DFT results

| formula | system | method | remark | ICOHP(F-Ga), mean for added F bonded to 2 Ga [eV] | mean BO(F–Ga) by ICOBI, added F bonded to 2 Ga |
|---|---|---|---|---|---|
| GaN(0001) carrying 0.75 F per outermost Ga atom, with 1.9 N/nm² each replaced by 3 F | 1.05 nm² surface cell | r²SCAN+rVV10 | from a provisional projection; the polar slab has an unscreened field | -3.92 | 0.35 |